| Crystal | System | Method | Remark | Polar displacement of the metals along the armchair axis at s = 0.46 Å [Å] | Polar displacement of the metals along the armchair axis at s = 0.52 Å [Å] | Polar displacement of the metals along the armchair axis at s = 0.6 Å [Å] |
|---|---|---|---|---|---|---|
| SnS-type Pb2SeTe monolayer, PbSe side up and PbTe side down | clamped-lattice coherent switching, path coordinate s taken over all atoms | r²SCAN+rVV10 | not checked against measurements | -0.11 | -0.14 | -0.17 |